Q: What does GGA-PBEsol give for a nanosheet of HfSe₂Te₂V (at the lattice parameters of HfTaSe₂Te₂)?
A: The mean distance to the nearest neighbour is 2.609 Å, the height between the outermost atoms is 3.382 Å and the mean distance from the V site to its 6 nearest neighbours is 2.633 Å.

Q: What does GGA-PBEsol give for a sheet of CoClI?
A: The mean distance to the nearest neighbour is 2.495 Å, the height between the outermost atoms is 2.817 Å, the lattice constant a is 3.646 Å and the mean distance from the Co site to its 6 nearest neighbours is 2.541 Å.

Q: What does GGA-PBE give for BiCa₄OP in I4mm, No. 107 (under biaxial strain of +1% in the (100) plane, other dimensions fixed)?
A: The mean distance to the nearest neighbour is 2.613 Å, the shortest distance from P to its first shell of neighbours is 2.906 Å and the longest distance from P to its first shell of neighbours is 3.722 Å.

Task: estimate the GGA-PBE result for AlO₄Sb in P3₁21, No. 152 (at the lattice parameters of AlAsO₄).
Answer: mean distance to the nearest neighbour 1.785 Å and mean distance from the Sb site to its 4 nearest neighbours 1.888 Å

Q: What does GGA-PBE give for HTa₂ in C2/m, No. 12 (at the lattice parameters of V₂H)?
A: The mean distance to the nearest neighbour is 1.771 Å and the mean distance from the Ta site to its first shell of neighbours is 1.771 Å.

Q: What does GGA-PBE give for AlGa₅InSb₇ in R3m, No. 160 (under biaxial strain of +2.4% in the (10-10) plane, other dimensions fixed)?
A: The mean distance to the nearest neighbour is 2.740 Å, the shortest distance from In to its first shell of neighbours is 2.826 Å and the longest distance from In to its first shell of neighbours is 2.916 Å.

Task: estimate the GGA-PBE result for MgMoO₆Pb₂ in I4/m, No. 87 (under biaxial strain of -3% in the (001) plane, other dimensions fixed).
Answer: mean distance to the nearest neighbour 2.062 Å, shortest distance from Mo to its first shell of neighbours 1.909 Å and longest distance from Mo to its first shell of neighbours 1.948 Å

Q: What does GGA-PBE give for Ge₄HfTaZr₂ in Pmmm, No. 47 (under biaxial strain of +1% in the (010) plane, other dimensions fixed)?
A: The mean distance to the nearest neighbour is 2.753 Å, the shortest distance from Zr to its first shell of neighbours is 2.753 Å and the longest distance from Zr to its first shell of neighbours is 2.772 Å.

Task: estimate the GGA-PBEsol result for a nanosheet of Te₂W (biaxial strain ε∥ = -1%).
Answer: mean distance to the nearest neighbour 2.728 Å, height between the outermost atoms 4.192 Å, shortest distance from W to its first shell of neighbours 2.695 Å and longest distance from W to its first shell of neighbours 2.798 Å

Task: estimate the DFT-LDA result for CNZr₂ in R-3m, No. 166 (at the lattice parameters of Ti₂CN).
Answer: mean distance to the nearest neighbour 2.109 Å and mean distance from the Zr site to its 6 nearest neighbours 2.110 Å

Task: estimate the r²SCAN result for ordered ScTa₀.₅Nb₀.₅O₄ in P2, No. 3 (uniaxial [001] strain of -2.25%, laterally clamped).
Answer: mean distance to the nearest neighbour 1.939 Å, shortest distance from O to its first shell of neighbours 1.871 Å and longest distance from O to its first shell of neighbours 2.196 Å

Q: What does r2SCAN+rVV10 give for MoNbS₄ in Cm, No. 8 (at the lattice parameters of NbMoSe₄)?
A: The mean distance to the nearest neighbour is 2.454 Å and the mean distance from the S site to its 3 nearest neighbours is 2.472 Å.